We ran HSE06 + transition-state theory with a kT/h prefactor on O vacancy near the amorphous HfO2/amorphous InGaZn4O7 interface (6.6 Å into the amorphous InGaZn4O7 from interface 2, total charge +1, reaction: H in the O vacancy → the vacancy + H on a nearby anion) (remark: one path at one site in one model; an end point may not be fully relaxed; the products have a lower arrangement; not checked against measurements) and found that its log10 of the ZPE-corrected reverse rate constant in s⁻¹ at 125 °C is 2.2 and its log10 of the ZPE-corrected reverse rate constant in s⁻¹ at 400 °C is 6.8. When an As_2O≡Ga• centre near the interface of Al2O3 on cation-terminated In0.5Ga0.5As(001) (0.5 Å into the In0.5Ga0.5As from interface 1, the upper cation-terminated (001) face of In0.5Ga0.5As against Al2O3, total charge 0, reaction: Ga-H → bare Ga + H in a nearby bond) is calculated with HISS + transition-state theory with a kT/h prefactor (remark: one path at one site in one model; the bonds that change differ from those named; the products have a lower arrangement; not checked against measurements), the log10 of the ZPE-corrected reverse rate constant in s⁻¹ at 125 °C is 7.1 and the log10 of the ZPE-corrected reverse rate constant in s⁻¹ at 400 °C is 9.7.